We ran DFT-r2SCAN on Mg2Pd3Al (P-3m1) and found that its elastic stiffness constant C11 is 202 GPa, its elastic stiffness constant C12 is 98.0 GPa, its elastic stiffness constant C13 is 77.1 GPa, its elastic stiffness constant C33 is 212 GPa, its elastic stiffness constant C44 is 35.7 GPa and its elastic stiffness constant C14 is -25.5 GPa.

When TiNiZn3 (Pm-3m) is calculated with DFT-r2SCAN, the real permittivity ε′ at 633 nm is 1.8 and the imaginary dielectric function ε2(633 nm) is 15.